crystal & space group & system & theory & remark & magnetization M [μ_B/atom] \\
\hline
Pd8Co4Fe & C2/m & pressure: 8 GPa & HSE06 & - & 1.12 \\
Ni14CoMn & Amm2 & ε_[010] = -2.4%, uniaxial & PBEsol & - & 0.82 \\
AlCr & Fd-3m & under biaxial strain of +3% in the (110) plane, other dimensions fixed & HSE06 & - & 0.00 \\
RhRb5SO2 & P4/mmm & - & HSE06 & - & 0.22 \\
CuLiNaF6 & P-31m & - & PBEsol & - & 0.20 \\
Cs2ReF6 & P-3m1 & - & OFR2 & - & 0.33 \\
Nb2VAlO8 & Cm & ferromagnetic (010) planes stacked antiferromagnetically & PBEsol & - & 0.00 \\
Ni2PtFe3 & P3m1 & - & PBEsol & - & 1.56 \\
InPdCoHf & P42/mmc & - & LDA & doubtful & 0.15 \\
Sn2Mn2Sm & I4/mmm & - & PBEsol+SOC & not the ground state & 2.39 \\
Pt4Co3Fe3 & P3m1 & - & rVV10 & - & 1.40 \\
SbTiO3 & R3m & - & vdW-DF-cx & - & 0.20 \\
MnPtSe4 & C2/m & - & PBEsol+SOC & - & 0.48 \\
Ni3Pt2Co3Fe8 & Amm2 & under biaxial strain of +1.6% in the (100) plane, other dimensions fixed & r²SCAN & - & 1.95 \\
Co5Nb & Cmmm & ferromagnetic (100) planes stacked antiferromagnetically & PBEsol & - & 0.00 \\
Ni2Au4VTa & C222 & in the TaVPt4Ni2 lattice & HSEsol & - & 0.40 \\